First-principles data

Within PBE0@PBE, a two-dimensional crystal of Sn2SSe3 in P2_1/m (2 monolayers) is found to have a calculated smallest direct gap of 2.245 eV.

Within PBE+D3(BJ), a two-dimensional crystal of ScSbSeTe2 in R3m (2 monolayers) (remark: doubtful) is found to have a CBM depth below vacuum of 3.30 eV.